First-principles data

compound & symmetry & theory & result \\
\hline
ZnHfO$_{3}$ & No. 167 & DFT (r2SCAN) & B$_{0}$ 204 GPa \\
K$_{4}$PbGe$_{3}$ & No. 218 & DFT (r2SCAN) & E$_{form}$ -0.3 eV per atom \\
KMg$_{2}$SbP & No. 129 & DFT (r2SCAN) & minimum ħω_p over polarizations 0.51 eV; ω$_{p}$,mid/ω$_{p}$,max (principal values) 1; solar absorption efficiency of a flat surface 53 %; plasmonic quality factor −ε$_{1}$/ε$_{2}$ at 1064 nm 4.94; reflectivity R(λ = 1064 nm) 70 %; ΔR between polarizations at 1064 nm 71 points \\
SrSbO$_{3}$ & No. 14 & r2SCAN with the gap of HSE06, with independent particles & imaginary refractive index k of the film at 365 nm 1.27; refractive index n of the film at 365 nm 2.22 \\
CaAl$_{4}$As$_{4}$ & No. 164 & a learned potential, quasi-harmonic to first order, on a structure that the potential relaxed and DFT didn't & α$_{L}$ (directional avg., 300 K, ML potential) 6.8 10⁻⁶/K; mean linear thermal expansion coefficient from 300 to 1000 K predicted by a machine-learning potential 7.6 10⁻⁶/K; average Grüneisen parameter at room temperature from a machine-learning potential 0.88; constant-volume temperature derivative of pressure at room temperature from a machine-learned force field 1.42 MPa/K; axial thermal expansivity along a at room temperature using a machine-learned force field 6.7 10⁻⁶/K; MLIP-predicted axial thermal expansion coefficient α$_{b}$ at room temperature 6.7 10⁻⁶/K \\
K5CaNi6O12 & P1 & r2SCAN+U & elastic shear modulus 27 GPa; E-modulus 72 GPa \\
2H-vanadium(IV) sulfide & - & hybrid DFT (HSE06) & calculated E$_{g}$ (direct) 0.96 eV; ρ 3.19 g cm⁻³; ΔE vs. competing phases 124 meV atom⁻¹ \\
Sr$_{6}$V$_{5}$ReO$_{18}$ & No. 123 & DFT (r2SCAN) & E$_{form}$ -2.9 eV per atom \\